First-principles data

ordered Ti2As0.5Sb0.5Bi [P2/m]; PBEsol; formation enthalpy -0.4 eV/atom
ordered CuAlS0.5Se1.5 [C2]; LDA; formation enthalpy -0.7 eV/atom
Mo2C [P-3m1]; LDA (remark: doubtful: it includes the strain energy of another functional's geometry); formation enthalpy -0.1 eV/atom; vs experimental value: Mo2C (phase not stated): formation enthalpy -10.9 kcal/mol (298 K)
HgAs2S4 [C2/m]; PBEsol; formation enthalpy -0.2 eV/atom
ordered Hf0.5Zr0.5C [Pmmn]; PBEsol; formation enthalpy -1.0 eV/atom
Mg4CdZnO6 [P-3m1]; LDA; formation enthalpy -2.5 eV/atom
Zr2ZnAl3 [P63/mmc]; r²SCAN+D3(BJ)-ATM+SOC; formation enthalpy -0.6 eV/atom
MgYPdRh [F-43m]; PBEsol; formation enthalpy -0.7 eV/atom
Rb4BeAs2 [R-3m]; SevenNet-l3i5 (machine-learned potential); formation enthalpy -0.4 eV/atom
CdSnAsBi [I212121]; HSE06; formation enthalpy -0.1 eV/atom
ordered Hg0.25Cd0.75Se0.25Te0.75 [P3m1]; r²SCAN; formation enthalpy -0.5 eV/atom
HfVF6 [Fm-3m]; HSE06 (remark: doubtful: it includes the strain energy of another functional's geometry); formation enthalpy -3.8 eV/atom
YLuAgO2 [I4mm]; HSE06; formation enthalpy -2.5 eV/atom
ordered HgGe0.5Si0.5Bi2 [I-4]; PBEsol; formation enthalpy 0.2 eV/atom
In2Au3Sb5 [R3m]; PET-OMAD-S (machine-learned potential); formation enthalpy 0.1 eV/atom
ordered Rb0.5Na0.5Mg0.75Zn0.25As [Fmm2]; HSE06; formation enthalpy -0.7 eV/atom
TiNb3V2Bi2 [I4mm]; HSE06; formation enthalpy 0.0 eV/atom
IrSi2 [Pnnm]; optB88-vdW; formation enthalpy -0.3 eV/atom
TiCu2 [Fd-3m]; LDA (remark: doubtful: it includes the strain energy of another functional's geometry); formation enthalpy 0.0 eV/atom
TaSi2C3 [P3m1]; MS1; formation enthalpy 0.1 eV/atom
Nb2GaC [R3m]; PBEsol; formation enthalpy -0.6 eV/atom
Co2ZrGe2 [I4/mmm]; HSE06; formation enthalpy -0.3 eV/atom
In5N2As3 [I-4m2]; r²SCAN; formation enthalpy -0.1 eV/atom
BaLaRh2Ge2 [P4mm]; r²SCAN+SOC; formation enthalpy -0.8 eV/atom